compound & case & functional & remark & result \\
\hline
the reactant complex of the gas-phase reaction H2O + Si(OH)3(Si(OH)3) → SiH(OH)3 + Si(OH)4 & singlet; second reactant: a molecular model of an oxygen vacancy, which is an Si-Si bond; surface modeled: silica & ωB97X-D3(BJ) & - & d(Si–O) for the bond formed by the reaction 3.58 Å; Mayer bond order for the silicon–oxygen bond established in the course of the reaction 0.04 \\
ZnCl* dissociation to Zn* and Cl* on the Mo(110) surface & - & optB88-vdW//rev-vdW-DF2 & this method puts whole depositions too far uphill & energy change of the surface reaction, each species adsorbed on its own -0.59 eV \\
a-Ta$_{2}$O$_{5}$ with an OH site density of 4.7 sites/nm² & reaction [C2H3O2]H* + Ru(EtCp)2 → [C2H3O2]Ru(EtCp)* + EtCpH (Ru(EtCp)2 = bis(ethylcyclopentadienyl)ruthenium) at a full inhibitor layer of acetic acid (bound by AcOH + OH* → C2H3O2* + H2O; 3.9 per nm²), less one molecule per cell,, 1.27 nm² slab cell, gas phase at 10 Pa & transition-state theory on optB88-vdW//r²SCAN+rVV10 & not checked against measurements; from a constrained structure, not a true saddle; one patch of a glass that a learned potential made; the slab has a lower form; with estimated vibrations & base-10 logarithm of the per-site net rate in s⁻¹ at 150 °C, assuming no competing reactions -15.3; base-10 logarithm of the per-site net rate in s⁻¹ at 250 °C, assuming no competing reactions -10.1; base-10 logarithm of the per-site net rate in s⁻¹ at 350 °C, assuming no competing reactions -7.9 \\
amorphous In-Ga-Zn oxide (In:Ga:Zn = 1:2:1) & Zn atom (bonded to 4 O; 3.98 Å from the defect) at an O vacancy (charge 0; the missing O was bonded to 3 In; nearest metals In at 1.8 Å, In at 2.0 Å, In at 2.6 Å, Ga at 3.4 Å and Ga at 4.0 Å) & r2SCAN & not checked against measurements; a learned potential made the glass; includes a lasting rearrangement of the glass; with the core hole its sign may differ & Zn 1s binding energy shift in the initial-state approximation, relative to the Zn mean in the pristine film -0.55 eV; initial-state chemical shift of the Zn 1s XPS binding energy from the same atom's defect-free value -0.13 eV \\
gas-phase reaction CI3 → CI2 + I & - & PBE0-D3(BJ) & - & C-I bond length to the leaving ligand in the reactant 2.058 Å; cumulative Wiberg-Mayer bond order of the leaving ligand to the remaining fragment 1.11; compliance-based force constant of the bond that breaks 228 N/m; Σq_Bader over the atoms of the leaving ligand, reactant state 0.22 e; electronic dissociation energy to unrelaxed fragments 236 kJ mol⁻¹ \\
second transition state for In–N bond cleavage in the InN cluster model In(OH)$_{2}$(H$_{2}$O)-NHIn(OH)$_{2}$(H$_{2}$O) by HF and H$_{3}$O⁺ in aqueous solution & 3 further explicit waters, etchant at 1 mol/L, its parts already together, a path on which the metal first binds the new group; at this point: In-N breaks and H transfer & B3LYP-D4/C-PCM & - & In–N distance to the leaving group 2.980 Å; imaginary frequency (absolute value) 153 cm-1 \\
reaction RuH* → Ru* + H* on Ru/Si-terminated CsCl-type RuSi(110) & - & r²SCAN+rVV10//rev-vdW-DF2 & the same calculation in rev-vdW-DF2 missed its lab check & reaction barrier measured from the adsorbed reactant 0.35 eV \\
gas-phase dissociative ionization e⁻ + BCl2(NMe2) → BCl2 + NMe2⁺ + 2 e⁻ & - & CCSD(T)//ωB97X-D3(BJ) & not checked against measurements; a ground state's spin is unsure; the ion is taken intact, though it has a lower isomer & thermodynamic threshold (T = 0 K) 14.34 eV \\
α-gallium(III) nitride & Mg$_\text{i}$ migration, path: the lowest for long-range travel, charge +2 & PBEsol & a rival form or path lies close; not checked against measurements & lowest principal value of the migration dipole tensor, P$_{saddle}$ − ⟨P$_{ground}$⟩ with the ground state averaged over its orientations (positive when it dilates the lattice) 1.2 eV; ΔP$_{2}$ (ΔP$_{1}$ ≤ ΔP$_{2}$ ≤ ΔP$_{3}$), principal values of the saddle-point elastic dipole minus the orientation-averaged ground-state dipole, positive = expansive 8.7 eV; largest eigenvalue of ΔP$_{ij}$ = P$_{ij}$(saddle) − ⟨P$_{ij}$(ground state)⟩ averaged over orientations (positive for lattice expansion) 8.7 eV \\
an extra O atom in amorphous Mo2C & in one cell, at the most stable site, with nearby atoms Mo 2.06, Mo 2.08, Mo 2.16, Mo 2.21, Mo 2.37 Å away & r2SCAN & a learned potential made the glass & Bader atomic charge q(O) -1.21 e; approximate partial atomic volume of oxygen 4.7 Å³; greatest distance moved by a host atom (one of the molybdenum atoms) 0.88 Å \\
amorphous In-Zn oxide (In:Zn = 1:3) & Zn atom (bonded to 4 O; 2.54 Å from the defect) at an O vacancy holding two H (charge +2; as one H on metal and a hydroxyl; the missing O was bonded to 2 In and 2 Zn; nearest metals Zn at 1.8 Å, Zn at 2.3 Å, In at 2.5 Å, In at 2.6 Å and Zn at 2.8 Å) & LAK on r²SCAN geometries & such values missed their lab check; a learned potential made the glass & ⁶⁷Zn quadrupole coupling constant (C_Q) 23.9 MHz \\
cluster of 4 Ru atoms on a MoS$_{2}$ monolayer & unreacted on the surface & HSE06+D3(BJ)//r²SCAN+rVV10 & the same calculation in r2SCAN+rVV10 missed its lab check & energy of the heaped or upright form less the flat-lying form -0.80 eV \\
glassy InGaZnO$_{4}$ & O atom (neighbours Ga at 1.95 Å (which has 5 O), Zn at 2.06 Å (4 O), In at 2.12 Å (5 O), In at 2.29 Å (5 O); 1.58 Å from the defect) at an O vacancy (charge +2; the missing O was bonded to 1 In, 1 Ga and 2 Zn; nearest metals Ga at 2.0 Å, Zn at 2.1 Å, Zn at 2.2 Å, In at 2.4 Å and Ga at 3.5 Å) & LAK with a full core hole on r²SCAN geometries & such values missed their lab check; a learned potential made the glass & chemical shift of the O K absorption edge onset vs. the same atom with the defect absent 0.66 eV; defect-induced shift of the same atom's O K-edge absorption centroid 0.24 eV \\
amorphous In-Ga-Zn-O (In:Ga:Zn = 4:2:3) & O atom (neighbours In at 2.12 Å (which has 6 O), In at 2.14 Å (6 O), In at 2.18 Å (6 O); 2.84 Å from the defect) at an O vacancy (charge +1; the missing O was bonded to 2 In and 1 Ga; nearest metals Ga at 1.7 Å, In at 2.0 Å, In at 2.1 Å, In at 3.1 Å and Ga at 3.2 Å) & LAK on r²SCAN geometries & not checked against measurements; a learned potential made the glass; this form is never the stable one in HSE06 & ¹⁷O Fermi contact term -45.5 MHz; smallest-magnitude principal value of the ¹⁷O hyperfine tensor -37.1 MHz; ¹⁷O hyperfine tensor eigenvalue of second-largest magnitude -37.2 MHz; ¹⁷O hyperfine tensor eigenvalue of greatest magnitude -62.3 MHz \\
tetragonal P42/nmc Hf$_{0.5}$Zr$_{0.5}$O$_{2}$ with Gd substituting 6.25% of the cation sites and charge-compensating vacancies on 1.56% of the O sites & 0% biaxial strain relative to the polar phase's (001) plane, lowest-energy orientation for this phase, one Hf$_{15}$Zr$_{15}$Gd$_{2}$O$_{63}$ SQS cell & r²SCAN+rVV10 & - & mean Bader net atomic charge on gadolinium 2.22 e; mean Bader net atomic charge on hafnium 2.73 e; mean Bader net atomic charge on zirconium 2.69 e; mean Bader net atomic charge on oxygen -1.36 e \\
hydroxylated (0001) surface of wurtzite ZnO with 5.6 bridging OH groups per nm² & surface O atom (bonded to H and 2 Zn; 0.2 Å above the adsorbate-free surface's top heavy atom) beside the adsorbed product of the step O-GaEt2* + H2O → O-GaEt(OH)* + C2H6 (earlier: GaEt3 binds at O-H and loses Et as C2H6), surface coverage 0.92 nm⁻² & r²SCAN ΔSCF on r²SCAN+rVV10 geometries & its lab check passed, but had no case like this; the slab has an unscreened polarization field; the product may have lower forms & final-state (screening) contribution to the O 1s binding energy shift from the substrate line 1.04 eV \\